Calculated properties

Task: estimate the GGA-PBE result for TmRu3B2 in P6/mmm.
Answer: density 10.44 g/cm³, energy above competing phases -11 meV/atom and states at Fermi level 0.61 per eV per atom